Calculated properties

- HfPtZn2 in Cmcm, (010) slab: RPBE (remark: on (010), nearest to Zn) DFT-RPBE H2 dissociation barrier starting from the gas-phase molecule 0.49 eV, RPBE transition-state energy for H2 dissociation 0.49 eV
- Pd2MnSn in Fm-3m, (211) surface: DFT-r2SCAN surface formation energy 1.25 J/m^2
- Rh3BSb in P63/m: DFT-r2SCAN crystallographic density D_x 10.22 g/cc, energy relative to competing phases 11 meV atom⁻¹, cohesive energy E_c 5.41 eV/atom, electronic DOS g(E_F) 0.49 per eV per atom
- La2InO2 in I4/mmm, (001) surface: DFT-PBEsol surface formation energy 0.75 J/m^2